DFT results

Task: estimate the ωB97M-V//r2SCAN+rVV10 result for the reaction N-H* + Ta(NtBu)(NMe2)3 → N-Ta(NHtBu)(NMe2)3* (Ta(NtBu)(NMe2)3 = (tert-butylimido)tris(dimethylamido)tantalum) on NH2/NH-terminated amorphous Si3N4 (4.3 NH2/nm², 4.3 NH/nm²) (1.16 nm² of surface per supercell) (remark: r2SCAN+rVV10 missed its lab check on barriers; its edge-sharing tetrahedra may be unusually reactive; one patch of a glass that a learned potential made; the slab has a lower form).
Answer: energy of the transition state with respect to the separated reactants -0.44 eV

Task: estimate the r2SCAN+rVV10 result for the reaction Hf(NMe2)4 → C8H23HfN4* + H* (by C-H scission; Hf(NMe2)4 = tetrakis(dimethylamido)hafnium) at a full inhibitor layer of ethanethiol (bound by EtSH → C2H5S* + ½ H2; 6.1 per nm²), less one molecule per cell, on Cu (111), bare (1.48 nm² of surface per supercell) (remark: an unconfirmed saddle).
Answer: Bader partial charge on the reacting Cu atom in the transition-state structure 0.08 e, Bader partial charge on the reacting C atom in the transition-state structure 0.53 e and Bader partial charge on the reacting H atom in the transition-state structure -0.24 e

Task: estimate the r2SCAN ΔSCF on r2SCAN+rVV10 geometries result for a C atom (bonded to 3 H and C; C-C 1.51 Å) of intact adsorbed acetone on bare (110)-oriented molybdenum surface (adsorbate coverage of 0.89 per nm²) (remark: not checked against measurements).
Answer: core-level C 1s binding-energy shift (relative to C bonded to 3 H and C in gaseous acetone, after adding the adsorbate-free surface's work function) -1.92 eV, initial-state part of the C 1s shift (relative to C bonded to 3 H and C in gaseous acetone, after adding the adsorbate-free surface's work function) 0.53 eV and final-state (screening) part of the C 1s shift (relative to C bonded to 3 H and C in gaseous acetone, after adding the adsorbate-free surface's work function) -2.45 eV

Task: estimate the PBEsol result for an atomic H adsorbate on the (111)-oriented surface of cubic platinum (Fm-3m) ((557) vicinal, no reconstruction, ⟨110⟩/{100} steps, terrace width 13.6 Å, H at step sites 8.3 Å apart along the edge, coordination: 2 Pt_edge) (remark: converged only to about 0.04 eV).
Answer: WF shift vs. the pristine surface 0.03 eV

Task: estimate the PBEsol ΔSCF on r2SCAN+rVV10 geometries result for an N atom (in C12H31MoN4; bonded to 2 C and Mo; N-C 1.45 Å, N-Mo 1.97 Å) of the adsorbed product of the step O-H* + Mo(NtBu)2(NMe2)2 → O-Mo(NtBu)(NHtBu)(NMe2)2* on α-cristobalite SiO2(101) with 4.9 Q³ silanols/nm² (adsorbate coverage of 0.61 per nm²) (remark: its lab check passed, but had no case like this; the product may have lower forms).
Answer: E_B(N 1s) (adsorbate-free surface E_vac = 0, calibrated to one experimental line) 403.52 eV

Task: estimate the r2SCAN+rVV10 result for the reaction SiHCl(g) → SiHCl* (addition to dangling bonds; the Si atom bridges the two sites) at two neighbouring rebonded atoms at a step's foot (bare Si and bare Si) on otherwise hydrogen-covered silicon (001)-(2×1) surface with SB steps in the rebonded configuration (slab model with a 4.73 nm² lateral cell) (remark: its electronic state is in doubt; one of the step's bonds has already formed).
Answer: zero-point vibrational contribution to ΔE_ads in the pre-reaction state 0.07 eV

Task: estimate the transition-state theory on PBE0-D3(BJ) result for the gas-phase reaction RuCpEt(CO)2 + H2O → RuCp(OH)(CO)2 + C2H6 (remark: not checked against measurements; the barrier from the reactants' complex may be much higher).
Answer: log10 of the pseudo-first-order rate constant in s⁻¹ at 100 Pa of co-reactant and 200 °C -20.5, log10 of the pseudo-first-order rate constant in s⁻¹ at 100 Pa of co-reactant and 300 °C -16.5 and log10 of the pseudo-first-order rate constant in s⁻¹ at 100 Pa of co-reactant and 400 °C -13.6

Task: estimate the HSE06 ΔSCF on r2SCAN geometries result for a Zn atom (neighbours O at 1.96, 1.96, 2.00, 2.14 and 2.34 Å; nearest metal Ga at 2.80 Å; 3.02 Å from the defect) at interstitial H (charge +1; as a hydroxyl; nearest metals Zn at 2.4 Å, In at 2.7 Å, Zn at 2.9 Å, Ga at 3.0 Å and Zn at 3.0 Å) in non-crystalline InGaZnO4 formed by cooling at 3 kelvin per picosecond (remark: not checked against measurements; a learned potential made the glass; includes a lasting rearrangement of the glass; without the cell's charged background, about 0.2 eV higher per unit of positive charge).
Answer: E_B(Zn 2p) − ⟨E_B(Zn 2p, defect-free film)⟩ -0.21 eV

Q: What does rev-vdW-DF2 give for the formation of tmm* and H* from CH3C(CH2)CH2* on the (10-11) surface of ruthenium (tmm: trimethylenemethane) (remark: this method missed its lab check)?
A: The activation energy from the adsorbed reactant is 0.42 eV.

Q: What does r2SCAN with HSE06 band edges give for a substitutional Sb impurity at the Be site in wurtzite beryllium oxide (P63mc) (remark: such peaks were too low in GaN)?
A: The E_em (radiative h⁺ capture, initial charge 0) is 4.64 eV.

Task: estimate the HISS result for an N dangling bond (backed by three Si) near the interface of Si3N4 on Si(111) (5.2 Å into the amorphous Si3N4 from interface 1, total charge 0, reaction: N• + H2 → N-H + H) (remark: one path at one site in one model; not checked against measurements).
Answer: energy of the transition state relative to the neutral passivated site alone and a free H atom 0.73 eV and energy of the final state relative to the neutral passivated site alone and a free H atom 0.22 eV

Task: estimate the ωB97M-V//ωB97X-D3(BJ) result for the gas-phase dissociation Ta(NEt2)2⁺ (rearranged) → Ta(NEt2)⁺ (rearranged) + NEt2 (remark: not checked against measurements; a ground state's spin is unsure; spin-contaminated).
Answer: reaction energy for dissociation at 0 K 4.87 eV

Task: estimate the optB88-vdW//rev-vdW-DF2 result for SiO adsorbed on the (111) facet of CoSi2 with Si as the terminating layer (remark: the same calculation in rev-vdW-DF2 missed its lab check on binding energies).
Answer: harmonic free energy of adsorption at 10 Pa and 200 °C -1.11 eV, harmonic free energy of adsorption at 10 Pa and 300 °C -0.86 eV and harmonic free energy of adsorption at 10 Pa and 400 °C -0.62 eV

Task: estimate the HSE06 (relaxed in HSE06) result for the O-site F dopant in amorphous InGaZnO (In/Ga/Zn = 5/1/6) (where the host O had bonds of 1.84 Å to Ga and 2.06 and 2.16 Å to In, Fermi level at the bottom of the conduction band, with respect to 1/2 F2 and 1/2 O2) (remark: a learned potential made the glass; not checked against measurements; one site in one model; includes a lasting rearrangement of the glass).
Answer: energy of formation for charge state +1 -0.89 eV and energy of formation for charge state -1 0.69 eV

Q: What does r2SCAN give for an O atom (bonded to 4 In at 2.18 to 2.30 Å) in amorphous In-Ga-O with In:Ga = 1:1 (defect-free, melt-quenched sample 4) (remark: such values missed their lab check; a learned potential made the glass)?
A: The NQCC C_Q for ¹⁷O is 4.45 MHz and the η (EFG) is 0.26.

Task: estimate the r2SCAN+rVV10 result for NaCl-type GaN with 33.3% Ca and 16.7% Ta substitution on the cation sublattice (cell and ions relaxed to zero stress, single Ga24Ca16Ta8N48 SQS cell) (remark: not checked against measurements).
Answer: a-axis length 4.561 Å

Q: What does r2SCAN+rVV10 give for a P4mm PbTiO3(001) slab between two SrO-terminated SrRuO3(001) electrodes held at the same potential (13 cation planes thick, ending in TiO2, cubic perovskite SrRuO3 strained to fit the film, abrupt single-domain model, polarity named as it started) (remark: not checked against measurements; the film lost most of its polarization as it relaxed)?
A: The P_z(E = 0) of the mid-film structure is 19.1 μC cm⁻² and the out-of-plane strain ε_33 at the film's midplane (reference: bulk at the same in-plane lattice) is -5.1 %.

Q: What does PBE0-D3(BJ) give for gaseous Ti(NMe2)3(StBu)?
A: The dipole moment μ is 2.36 D, the highest occupied molecular orbital (HOMO) energy is -5.93 eV, the calculated frontier orbital energy gap is 5.03 eV, the zero-point vibrational correction is 969.2 kJ mol⁻¹, the entropy at 298 K and standard pressure is 655 J/(mol K) and the ω of the strongest IR band (harmonic) is 2976 cm^-1.

Task: estimate the B2GP-PLYP-D3(BJ)//ωB97X-D3(BJ) result for the gas-phase dissociative ionization e⁻ + WOCl4(OMe2) → WOCl3(OMe2)⁺ + Cl + 2 e⁻ (remark: not checked against measurements).
Answer: minimum energy thermochemically required for the reaction at 0 K 10.18 eV

Task: estimate the harmonic transition-state theory on RPBE//rev-vdW-DF2 result for SiCl2(CH3)2(a) → SiCl2CH3(a) + CH3(a) on the tungsten (110) surface (remark: a lower path, on which other bonds change too, may exist).
Answer: log10 of the reverse rate constant in s⁻¹ at 300 °C, per site at unit coverages -8.4 and log10 of the probability of reaction per surface impingement from the gas at 300 °C -18.0

Q: What does ωB97X-D3(BJ) give for the gas-phase insertion Al(CH3)2Cl + SiCl2 → Al(SiCl2CH3)(CH3)Cl?
A: The Al–C bond distance (reacting bond, first reactant) is 1.94 Å, the Mayer bond order of the first reactant's reacting aluminum–carbon bond is 1.10 and the q_Hirshfeld(Al) in the first reactant is 0.58 e.

Q: What does ωB97M-V//PBE0-D3(BJ) give for the gas-phase reaction TaBr5 + HF → TaFBr4 + HBr (remark: not checked against measurements; the reactants first form a complex; the barrier from the reactants' complex may be much higher)?
A: The ΔH‡ (298 K), one step, relative to separated reactants is -2.1 kJ mol⁻¹, the ΔG‡ (298 K, 1 bar), one step, relative to separated reactants is 39 kJ mol⁻¹, the ΔG‡ (500 K, 1 bar), one step, relative to separated reactants is 68 kJ mol⁻¹ and the ΔG‡ (700 K, 1 bar), one step, relative to separated reactants is 96 kJ mol⁻¹.

Task: estimate the PBEsol result for Mn on Al's site in wurtzite AlN (P63mc) (charge -1, 5 unpaired electrons).
Answer: smallest eigenvalue of the on-site force-constant matrix of Mn 12.0 eV/Å², on-site force constant of Mn along the intermediate principal axis 12.2 eV/Å² and on-site force constant of Mn along the stiffest direction 12.2 eV/Å²

Task: estimate the r2SCAN+rVV10 result for Ga-doped rutile TiO2 with 2 Ga replacing Ti and 1 O vacancy per 8 formula units (lowest-energy configuration found, (001) film under -2% biaxial strain, space group Cm) (remark: not checked against measurements).
Answer: mean bond distance around Ga 1.911 Å, length of the shortest bond to any gallium atom 1.869 Å, effective co-ordination number of gallium 5, maximum atomic displacement of Ga relative to its ideal position 0.34 Å, mean bond distance around Ti 1.931 Å and length of the shortest bond to any titanium atom 1.754 Å